DFT results

Formula	Case	Method	Remark	Δ‡G at 25 °C (greatest increase from the reactants or any preceding local minimum) [kJ/mol]	Base-10 logarithm of the per-bond Eyring rate (s⁻¹) in neat water at 25 °C
aqueous cleavage of the B-N bond of B(NH2)2-NHB(NH2)2 (a cluster model of boron nitride) by water	3 further explicit waters, in pure water, associative path	LC-ωPBE-D3(BJ)/SMD//B3LYP-D4	this method missed its lab check	95.9	-4.0